Calculations on an antimony substitutional on germanium (site 1 of 2) in C5Ge3Si8 in P-4, no. 81 (1 in 6) with DFT-PBE (remark: doubtful: it includes the strain energy of another functional's geometry) yield a substitution energy of 1.54 eV.
With DFT-PBE, we obtain for K5Cl4Br in R-3m a theoretical smallest direct gap of 4.497 eV.
With DFT-r2SCAN, we obtain for ordered Si0.5Sn0.25Ge0.25 in Cm, no. 8 (remark: doubtful: it includes the strain energy of another functional's geometry) an energy of mixing from SiSn and SiGe in the P63mc structure of 17.86 meV/atom.
With PET-MAD-S 1.6 (machine-learned potential), we obtain for Al5PAs4 in Cm a shear modulus (Hill average) of 41.30 GPa and a Young's modulus (Hill average) of 103.5 GPa.
Calculations on the BiCuOSe (100) surface in P4/nmm, no. 129 (4.0 Å film) with MACE-MPA-0+D3(BJ) (machine-learned potential) yield a surface energy of 0.66 J/m2.
Calculations on P substituting for S in NbWS2Se2 in P-6m2 (25% P) with PBE+D3(BJ) yield a density of states within about 0.4 eV of the Fermi level of 0.377 states/eV per atom.
Calculations on Pt in Fm-3m with DFT-PBE yield a density of states within about 0.2 eV of the Fermi level of 1.882 states/eV per atom and a mean Fermi velocity of 4.090 10⁵ m/s.
Calculations on MoN2Ta in P-3m1, no. 164 with DFT-PBEsol (remark: without LO-TO splitting) yield a highest zone-center phonon frequency of 602 cm-1.
With DFT (LDA), we obtain for the AsBaCu2P (100) surface in I4mm, no. 107 (6.1 Å film) a theoretical band gap of 0.00 eV.
With DFT (LDA), we obtain for InO7ScSi2 in C2, no. 5 a volume of 11.5 Å³/atom.
With PET-OMat-S (machine-learned potential), we obtain for VTaNbC3 in Imm2 a lowest optical phonon at the zone centre (negative if imaginary) of 130.1 cm⁻¹.
With DFT-PBEsol, we obtain for fluorite-type Ga2Pt a theoretical band gap of 0.00 eV. As measured, it has a band gap of 0 eV (CaF2 type, a metal, no gap).
With DFT-PBE, we obtain for a neutral rhenium-on-tantalum antisite defect in ReTa in Cmmm, no. 65 (32-atom cell) a density of states within about 0.4 eV of the Fermi level of 0.563 states/eV per atom.
Calculations on La substituting for Ca in CaF2 in Fm-3m (1 in 8) with DFT (LDA) yield a lattice constant a of 5.400 Å, a mean distance from the doped site to its 8 nearest neighbours of 2.425 Å and a change in volume per atom of 3.900 %.
Calculations on ordered As2Se0.5S2.5 in Cm, no. 8 with PBE+D3(BJ) (remark: doubtful) yield a hole mass (harmonic mean over directions) of 0.399 m_e.
Calculations on a germanium substitutional on nitrogen in nitratine (sodium nitrate) in R-3c, no. 167 (25% Ge) with PBE+D3(BJ) yield a net spin moment of the cell of 1 μB and a largest spin moment on one atom of 0.368 μB.